First-principles data

DFT (r2SCAN) gives the cubic SnTe (11-20) surface (thickness t = 4.4 Å) (remark: doubtful: it includes the strain energy of another functional's geometry) an E_surf of 0.2 J/m2.
DFT (r2SCAN) gives the AgAu8In2 (001) surface (Immm) (thickness t = 17.7 Å) an E_surf of 0.9 J/m2.
hybrid DFT (HSE06) predicts that the AlCaMgPt2 (100) surface (I-4m2) (thickness t = 12.3 Å) (remark: doubtful: it includes the strain energy of another functional's geometry) has an E_surf of 1.1 J/m2.
rev-vdW-DF2 gives the Au4CaPd2 (101) surface (I4/mmm) (thickness t = 8.4 Å) (remark: doubtful: it includes the strain energy of another functional's geometry) an E_surf of 1.3 J/m2.